We ran rev-vdW-DF2 on SiIOCH(CH2N(CH3)2)(CH3) adsorbed on Ni/Si-terminated NiSi(111) and found that its shortest N–Si bond length between adsorbate and surface is 2.11 Å, its shortest Si-Si bond length at the adsorbate/surface interface is 2.36 Å, its shortest Si–Ni bond length between adsorbate and surface is 2.37 Å, its length of the longest C-C bond within the adsorbed species is 1.54 Å, its longest C–N bond in the adsorbed species is 1.52 Å and its intra-adsorbate C–O bond length is 1.43 Å.

We ran rev-vdW-DF2 on NO* on the Si-terminated hexagonal MoSi2(10-11) surface (remark: some starts fell apart, so it may be short-lived) and found that its shortest N–Si bond length between adsorbate and surface is 1.82 Å, its shortest O–Si bond length between adsorbate and surface is 1.74 Å, its shortest O–Mo bond length between adsorbate and surface is 2.37 Å and its intra-adsorbate N–O bond length is 1.54 Å.

We ran rev-vdW-DF2 on SiFN(CH3)2 on tetragonal WSi2(112) with Si termination and found that its shortest N–Si bond length between adsorbate and surface is 1.97 Å, its shortest Si-Si bond length at the adsorbate/surface interface is 2.30 Å, its shortest Si–W bond length between adsorbate and surface is 2.44 Å, its intra-adsorbate C–N bond length is 1.49 Å, its intra-adsorbate N–Si bond length is 1.87 Å and its intra-adsorbate Si–F bond length is 1.62 Å.

When HfCp(NMe2)3 adsorbed on bare CoSi2(111), ending in a Si-Co-Si trilayer (coverage 0.91 per nm², intact) is calculated with rev-vdW-DF2, the shortest bond from adsorbate N to surface Si is 1.89 Å.

When SiH3N(CH3)2 adsorbed on Co/Si-terminated CoSi(100) is calculated with rev-vdW-DF2 (remark: some starts fell apart, so it may be short-lived), the shortest N–Si bond length between adsorbate and surface is 1.98 Å, the shortest Si–Co bond length between adsorbate and surface is 2.22 Å, the shortest Si-Si bond length at the adsorbate/surface interface is 2.74 Å, the shortest H–Co bond length between adsorbate and surface is 1.52 Å, the intra-adsorbate C–N bond length is 1.48 Å and the intra-adsorbate N–Si bond length is 1.89 Å.

We ran r2SCAN+rVV10 on imidazole adsorbed on Si(100)-(2×1), with one Cl on each dimer atom (molecular adsorbate, areal density 0.85 nm⁻²) (remark: a bond of the surface opens) and found that its shortest bond from adsorbate N to surface Si is 1.83 Å, its largest Δd(C-N) on adsorption is -0.034 Å and its largest change in C-C bond length on adsorption is -0.013 Å.

When SiIN(C(CH3)(NCH3))(CH3) adsorbed on Si-terminated MnP-type RhSi(011) (axes b < a < c) is calculated with rev-vdW-DF2, the shortest N–Si bond length between adsorbate and surface is 1.87 Å, the shortest Si–Rh bond length between adsorbate and surface is 2.29 Å, the longest C–N bond in the adsorbed species is 1.47 Å, the intra-adsorbate C–C bond length is 1.50 Å, the intra-adsorbate N–Si bond length is 1.83 Å and the intra-adsorbate Si–I bond length is 2.59 Å.

When aniline adsorbed on dried amorphous SiO2, with strained, exposed Si and 1.4 free OH per nm² (coverage 0.69 per nm², intact) is calculated with r2SCAN+rVV10 (remark: one small patch, and a learned potential made the glass; the surface is metastable, as it has a lower form), the shortest bond from adsorbate N to surface Si is 1.92 Å, the largest Δd(C-N) on adsorption is 0.077 Å, the largest change in C-C bond length on adsorption is -0.013 Å and the largest Δd(N-H) on adsorption is 0.012 Å.

We ran rev-vdW-DF2 on HiPr-amd adsorbed on Si-terminated NiSi2(111) (HiPr-amd: N,N'-diisopropylacetamidine) and found that its shortest N–Si bond length between adsorbate and surface is 1.92 Å, its length of the longest C-C bond within the adsorbed species is 1.53 Å and its longest C–N bond in the adsorbed species is 1.50 Å.

When NH2 adsorbate on Ni-terminated δ-Ni2Si(100) (lattice axes b < a < c) is calculated with rev-vdW-DF2, the shortest N–Si bond length between adsorbate and surface is 1.83 Å, the shortest N–Ni bond length between adsorbate and surface is 1.99 Å and the intra-adsorbate N–H bond length is 1.02 Å.